Simulation summary

rev-vdW-DF2 predicts that monoclinic MnSb2S4 ((001) biaxial strain, ε = +0.75%) has a largest local spin magnetic moment μ_spin of 4.199 μB, a strain energy of 0.629 meV per atom and a mean in-plane stress σ∥ (positive = tensile) of 0.638 GPa.

DFT-PBE predicts that Ga16Co7Hf6 (#225) has a largest local spin magnetic moment μ_spin of 0.000 μB.

PBE+U gives TlAg2GdS3 (#62) a largest local spin magnetic moment μ_spin of 6.860 μB.

PBE+U predicts that Fe4K2O7 (#162) has a largest local spin magnetic moment μ_spin of 4.250 μB.

DFT-PBEsol predicts that FeBi2YO6 (#146) has a largest local spin magnetic moment μ_spin of 3.912 μB.

DFT-r2SCAN gives hexagonal Gd2O3 (P-3m1) (-3% uniaxial strain along [1-100]) a largest local spin magnetic moment μ_spin of 6.833 μB, a strain energy of 4.308 meV per atom and a tension-positive uniaxial stress of -3.370 GPa.

DFT-PBEsol gives Zr2CoNaF11 (#12) a largest local spin magnetic moment μ_spin of 2.565 μB.

DFT-PBEsol gives LaCeSb2Te2 (#99) a largest local spin magnetic moment μ_spin of 0.583 μB.

DFT-PBE gives IrV3Sr2 (#194) a largest local spin magnetic moment μ_spin of 0.000 μB.

PBE+U gives K2CoNiO3 (C2/c) a largest local spin magnetic moment μ_spin of 2.630 μB.

DFT-PBE gives Ga2Co2La3 (#57) a largest local spin magnetic moment μ_spin of 0.000 μB.

PBE+U predicts that PtMnO3 (#148) has a largest local spin magnetic moment μ_spin of 4.570 μB.